First-principles data

When the point defect Mn_Ni in Ti2NiB2 (space group No. 127) (1 in 8) is calculated with mBEEF, the density of electronic states g(E) within roughly 0.4 eV on either side of the Fermi level is 0.568 states/eV per atom.
We ran DFT (PBEsol) on the point defect Fe_Cu in V5Cu (space group No. 12) (1 in 4) and found that its density of electronic states g(E) within roughly 0.4 eV on either side of the Fermi level is 1.179 states/eV per atom.
We ran MS0 on the point defect Zr_Nb in NbMo4 (space group No. 87) (1 in 5) and found that its density of electronic states g(E) within roughly 0.4 eV on either side of the Fermi level is 0.523 states/eV per atom.
When Cr2Ir3B5 (space group No. 44) is calculated with DFT-LDA, the density of electronic states g(E) within roughly 0.4 eV on either side of the Fermi level is 0.508 states/eV per atom.
When BaCu (space group No. 166) is calculated with HSE12 (remark: doubtful: the average over energy may be far from the value at the Fermi level itself, and can even change the other way), the density of electronic states g(E) within roughly 0.4 eV on either side of the Fermi level is 0.590 states/eV per atom.
We ran HSEsol on AuCu2InS4 (space group No. 121) (remark: doubtful: the average over energy may be far from the value at the Fermi level itself, and can even change the other way) and found that its density of electronic states g(E) within roughly 0.4 eV on either side of the Fermi level is 0.462 states/eV per atom.
When LaPdSi (space group No. 198) is calculated with r²SCAN+SOC, the density of electronic states g(E) within roughly 0.4 eV on either side of the Fermi level is 0.506 states/eV per atom.
We ran rev-vdW-DF2 on La2Rh3AlSi4 (space group No. 115) and found that its density of electronic states g(E) within roughly 0.4 eV on either side of the Fermi level is 0.575 states/eV per atom.
When ScNbAs (space group No. 129) is calculated with DFT (r2SCAN), the density of electronic states g(E) within roughly 0.4 eV on either side of the Fermi level is 0.597 states/eV per atom.
We ran MN15-L on the point defect Ni_Ru^0 in RuNiCuAl3 (space group No. 156) (36-atom cell) and found that its density of electronic states g(E) within roughly 0.4 eV on either side of the Fermi level is 0.390 states/eV per atom.
We ran DFT (PBEsol) on the point defect V_In^0 (site 5 of 5) in Ca3MgIn12 (space group No. 123) (32-atom cell) and found that its density of electronic states g(E) within roughly 0.4 eV on either side of the Fermi level is 0.514 states/eV per atom.
When Hf5NbC3 (space group P31m) is calculated with DFT (r2SCAN), the density of electronic states g(E) within roughly 0.4 eV on either side of the Fermi level is 0.667 states/eV per atom, the highest phonon frequency at q = 0 for the cell used in the calculation is 616.2 cm^-1 and the Nb2C–Hf2C mixing energy (P-3m1 endmembers as reference) is 11.43 meV/atom.
When the point defect V_Ta^0 (site 2 of 3) in Ta3Nb2TiC6 (space group No. 1) (24-atom cell) is calculated with hybrid DFT (HSE06), the density of electronic states g(E) within roughly 0.4 eV on either side of the Fermi level is 0.217 states/eV per atom.
We ran hybrid DFT (HSE06) on the point defect V_Ti^0 (site 3 of 3) in Ti5Ru6Sb (space group No. 71) (24-atom cell) (remark: doubtful: the average over energy may be far from the value at the Fermi level itself, and can even change the other way) and found that its density of electronic states g(E) within roughly 0.4 eV on either side of the Fermi level is 0.322 states/eV per atom.
When Cd substituting for Ag (site 2 of 2) in Ag3SnSe4 (space group I-42m) (1 in 12) is calculated with DFT (r2SCAN), the density of electronic states g(E) within roughly 0.4 eV on either side of the Fermi level is 0.474 states/eV per atom.
When L12 VIr3 is calculated with r²SCAN+D3(BJ)-ATM+SOC, the density of electronic states g(E) within roughly 0.4 eV on either side of the Fermi level is 0.614 states/eV per atom.